{"formula": "SnInAl3O8", "sg": "#8", "xc": "GGA-PBEsol", "formation enthalpy [eV atom⁻¹]": -2.43}
{"formula": "Zn2Mg2Ba", "sg": "#65", "xc": "GGA-PBEsol", "formation enthalpy [eV atom⁻¹]": -0.06}
{"formula": "Ni2SeO", "sg": "Fmmm", "xc": "GGA-PBEsol", "formation enthalpy [eV atom⁻¹]": -0.27}
{"formula": "InAu4Y", "sg": "#65", "xc": "optB86b-vdW", "remark": "doubtful: it includes the strain energy of another functional's geometry", "formation enthalpy [eV atom⁻¹]": -0.55}
{"formula": "SnNi6Hf", "sg": "#123", "xc": "DFT-LDA", "formation enthalpy [eV atom⁻¹]": -0.42}
{"formula": "InKS2", "sg": "#119", "xc": "GGA-PBEsol", "formation enthalpy [eV atom⁻¹]": -0.93}
{"formula": "PdNiO2", "sg": "#98", "xc": "HSE06 hybrid DFT", "remark": "doubtful: it includes the strain energy of another functional's geometry", "formation enthalpy [eV atom⁻¹]": -0.92}
{"formula": "ZrIrCuZn", "sg": "I-4m2", "xc": "DFT-LDA", "formation enthalpy [eV atom⁻¹]": -0.41}